DFT results

At the HSE level, a Pd substitutional on Ti in LiNbO3-type TiZnO<sub>3</sub> (1 out of 8) shows a length of lattice vector a of 5.090 Å, a c lattice constant of 13.68 Å, an average distance from the impurity site to the 3 nearest atoms of 1.979 Å and a relative variation of the volume per atom of -0.029 %.

At the GGA-PBEsol level, the (100) surface of EuCrO3 in Pnma (8.1 Å film) (remark: not the ground state) shows a net magnetic moment μ of 1.80 μB per atom.

According to GGA-PBEsol, the (11-20) trigonal Ni<sub>2</sub>PdCo surface in P3m1, trigonal (film thickness 3.9 Å) has an electron work function of 4.67 eV.

According to MACE-MPA-0+D3(BJ) (machine-learned potential), RbCdInBr6 in P312 has a Voigt–Reuss–Hill shear modulus of 5.25 GPa, a VRH-averaged elastic modulus E of 13.90 GPa, a c<sub>11</sub> of 33.24 GPa, a c<sub>12</sub> of 17.79 GPa, a c<sub>13</sub> of 10.32 GPa and a c<sub>33</sub> of 9.52 GPa.

At the MACE-MPA-0 (machine-learned potential) level, tetragonal CdCuAgSiTe<sub>4</sub> in I-4, tetragonal shows a formation enthalpy of -0.21 eV atom⁻¹.

At the GGA-PBEsol level, Lu substituting for Y in LaY2Ir7Cu2 in C2/m (1 in 6) shows a near-Fermi-level density of states (DOS, window half-width ≈ 0.4 eV) of 0.722 states/eV per atom.

According to WC, a Ni substitutional on Ag in rhombohedral TaAgCl<sub>6</sub> in R-3, rhombohedral (1 out of 4) (remark: doubtful: it includes the strain energy of another functional's geometry) has a substitutional energy of 0.62 eV.

According to GGA-PBEsol, a neutral Ba vacancy (16-fold site) in hexagonal Al<sub>5</sub>Ba<sub>5</sub>Si in P-6m2, hexagonal (relative to the pure elements, supercell of 44 atoms) (remark: doubtful) has a defect formation enthalpy ΔH<sub>f</sub> of 1.65 eV.

According to PET-OMAD-S (machine-learned potential), SrPb4Se5 in Immm has a bulk modulus B<sub>0</sub> of 47 GPa.

According to LDA+SOC, tetragonal V<sub>2</sub>Se in P4/nmm, tetragonal has a near-Fermi-level density of states (DOS, window half-width ≈ 0.2 eV) of 0.849 states/eV per atom.

At the LDA level, antiperovskite SnBa<sub>3</sub>O in Pm-3m, cubic shows a Voigt–Reuss–Hill shear modulus of 28.97 GPa, a VRH-averaged elastic modulus E of 71.59 GPa, a c<sub>11</sub> of 86.62 GPa, a c<sub>12</sub> of 24.33 GPa, a c<sub>44</sub> of 27.61 GPa and an isotropic Poisson ratio (VRH) of 0.235.

At the N12 level, a neutral H interstitial in Ta3Nb5As3P5 in Cm (32-atom cell) shows a near-Fermi-level density of states (DOS, window half-width ≈ 0.4 eV) of 0.278 states/eV per atom.

According to r²SCAN, the (001) monoclinic GeSi<sub>5</sub> surface in P2/c, monoclinic (slab thickness 12.3 Å, H-passivated) (remark: doubtful: the cells may differ in a second way, such as a distortion that only some of them made, so their differences needn't come from the stated change) has a CBM depth below vacuum of 3.79 eV.

According to r²SCAN, a Li substitutional on Mg (site 2 of 3) in monoclinic Cd<sub>3</sub>Mg<sub>3</sub>SSe<sub>5</sub> in Cm, monoclinic (1 out of 9) has a substitutional energy of 1.82 eV.

At the SCAN+rVV10 level, alpha-Sn shows a near-Fermi-level density of states (DOS, window half-width ≈ 0.2 eV) of 0.082 states/eV per atom.

According to GGA-PBEsol, the (11-20) surface of RuAgCu2 in P3m1 (5.3 Å film) has an electron work function of 4.46 eV.